First-principles data

compound, space group, functional, remark, ΔH_mix relative to BN (P63mc) and BP (P63mc) [meV per atom]
orthorhombic B2PN, Pmc21, PBE+D3(BJ), doubtful: it includes the strain energy of another functional's geometry, 437.1